Computed values

r²SCAN run on Fe4Co [Cmmm, No. 65] finished: total magnetic moment per atom = 2.5 Bohr magnetons per atom